Calculated properties

Within DFT-r2SCAN, BaInGa in P-6m2 is found to have a V<sub>zz</sub> at the Ba nucleus of -2.27 ×10²¹ V/m², an EFG asymmetry parameter η at the Ba site of 0.00, a Ba quadrupolar coupling magnitude of 13.0 MHz, a highest ν<sub>NQR</sub>(Ba) of 6.48 MHz, a V<sub>zz</sub> at the In nucleus of 4.62 ×10²¹ V/m² and an EFG asymmetry parameter η at the In site of 0.00.
Within DFT-r2SCAN, LaNi<sub>2</sub>Zn<sub>2</sub> in I4/mmm is found to have an average volume per atom of 17 Å3/atom.
Within DFT-r2SCAN, BaGeF<sub>6</sub> in R-3m is found to have a Ge–F nearest-neighbor distance of 1.79 Å and a Ba–F nearest-neighbor distance of 2.94 Å.
Within DFT-r2SCAN, Fe3Pd3Pt2 in Pmmm is found to have a modulus of rigidity (G) of 76.5 GPa, an elastic modulus (E) of 203 GPa, a Poisson coefficient of 0.33, a density ρ of 12.9 g/cc, a bulk modulus of elasticity of 200 GPa and an A^U of 0.91.
Within r²SCAN shifted to the HSE06 gap+SOC, Bi<sub>2</sub>O<sub>2</sub>IBr in P4mm is found to have a n(E ⊥ c) at 589 nm of 3.04 and a refractive index along the c axis at 589 nm of 2.68.
Within r²SCAN+rVV10, La<sub>6</sub>Sb<sub>5</sub>P in C2/m is found to have an average volume per atom of 34 Å3/atom.
Within DFT-r2SCAN, CaNi<sub>2</sub>Al in Pmmn is found to have a spectral width of the indefinite-permittivity range of 0.00 eV and a mean imaginary part of the interband dielectric function from 800 to 2500 nm of 29.
Within DFT-r2SCAN, NiRh<sub>4</sub>ZnGa<sub>2</sub> in P4/mmm is found to have a V<sub>zz</sub> at the Ni nucleus of 1.57 ×10²¹ V/m², an EFG asymmetry parameter η at the Ni site of 0.00, a Ni quadrupolar coupling magnitude of 6.15 MHz, a highest ν<sub>NQR</sub>(Ni) of 3.07 MHz, a V<sub>zz</sub> at the Rh nucleus of 1.46 ×10²¹ V/m² and an EFG asymmetry parameter η at the Rh site of 0.49.
C13H9Cu2N3O4 in Pc was studied in DFT-HSE06, where its computed E<sub>g</sub>^dir equals 2.87 eV and its bandgap calculated with spin–orbit coupling (SOC) equals 2.86 eV.
Within r²SCAN+U shifted to the HSE06 gap, Sr<sub>2</sub>UVO<sub>6</sub> in P2<sub>1</sub>/c is found to have a n(589 nm) at 59° from the a axis of 2.10, an index of refraction along b at a wavelength of 589 nm of 2.11 and a refractive index n for 589 nm light polarised at 24° to the c axis of 2.11.
Within DFT-r2SCAN, YNiAl4 in Cmcm is found to have a V<sub>zz</sub> at the Y nucleus of 5.24 ×10²¹ V/m², an EFG asymmetry parameter η at the Y site of 0.05, a V<sub>zz</sub> at the Ni nucleus of -1.89 ×10²¹ V/m², an EFG asymmetry parameter η at the Ni site of 0.96, a Ni quadrupolar coupling magnitude of 7.40 MHz and a highest ν<sub>NQR</sub>(Ni) of 4.23 MHz.
Within DFT-r2SCAN, SrRu2Sn3 in Cmcm is found to have a DOS at E<sub>F</sub> of 0.56 per eV per atom.